First-principles data

Formula & Space group & Theory & K$_{0}$ [GPa] \\
\hline
AgYZn$_{4}$ & P6/mmm, no. 191 & DFT (PBEsol) & 89 \\
Sc$_{3}$CoAl$_{3}$Ga$_{2}$ & P$\bar{6}$2m, no. 189 & MACE-MPA-0 (machine-learned potential) & 95 \\
SnPbZn$_{2}$SeTe$_{3}$ & Pm, no. 6 & DFT-LDA & 42 \\
Li$_{2}$CdSnBr$_{6}$ & R3, no. 146 & PET-MAD-S 1.6 (machine-learned potential) & 24 \\
Al$_{4}$SnAs$_{2}$Se & I$\bar{4}$2m, no. 121 & DFT (PBEsol) & 60 \\
TiNbCuAl$_{5}$ & P4/mmm, no. 123 & DFT (PBEsol) & 124 \\
K2LiAs & R3m & DFT (PBEsol) & 10 \\
LiTiPtIn & F-43m & MACE-MPA-0 (machine-learned potential) & 134 \\
InAl$_{2}$Bi$_{3}$ & Imm2, no. 44 & PET-OMat-S (machine-learned potential) & 35 \\
LiMgTeI & R3m & DFT-LDA & 28 \\
SrNiGaGe2 & I4mm & DFT (PBEsol) & 81 \\
CoZn$_{2}$ & P$\bar{3}$m1, no. 164 & HSE06 hybrid DFT & 90 \\